Calculated properties

According to HSE06, Cu2HgGeTeS3 [Cm] has a computed energy band gap of 0.85 eV.